First-principles data

## RbNbTe3 (Pnna)
r²SCAN+rVV10 results
cell volume per atom: 33.9 Å3/atom